According to r²SCAN, monoclinic Mg2PdSn2 (C2/m) has a DOS(E_F) (with SOC) of 0.33 per eV per atom.